DFT results

DFT (r2SCAN) run on NiPtMoV (Pmmm) finished: volume = 13.5 Å³/atom
hybrid DFT (HSE06) run on Cu2CoMgB (P4/mmm) finished: volume = 11.9 Å³/atom
MACE-MPA-0 (machine-learned potential) run on PtFeF6 (P-31c) finished: lowest optical phonon at the zone centre (negative if imaginary) = 23.70 cm⁻¹
rVV10 run on YAgSe2 (R-3m) finished: formation energy = -1.17 eV/atom
SOGGA run on AgZn5 (Cmmm) finished: formation energy = -0.01 eV/atom
HSE06+D3 run on C14H12Cl6Si2 (P-1), biaxially strained by +1.5% in the (001) plane, cell otherwise fixed finished: calculated smallest direct gap = 5.278 eV
MEAM (force field) run on Pd5Co (R32) finished: bulk modulus = 235 GPa
mBJ run on LaY2Sc3O9 (Cm) (remark: doubtful) finished: hole mass (harmonic mean over directions) = 9.107 m_e
hybrid DFT (HSE06) run on Al2Co4OsCr (R-3m) finished: calculated band gap = 0.00 eV
DFT (PBEsol) run on AuCa2O2Cl (R-3m) (remark: without LO-TO splitting) finished: highest zone-center phonon = 605 cm-1
SevenNet-0 (machine-learned potential) run on NbMoNi2Co4 (Cmmm) finished: bulk modulus = 216 GPa
DFT (PBEsol) run on Ni3CoPd2Ir2Si4 (Fmm2), [010]–[100] shear strain: +1.5% finished: density of states within about 0.4 eV of the Fermi level = 0.534 states/eV per atom, energy relative to the unstrained cell = 0.986 meV/atom, shear stress = 1.725 GPa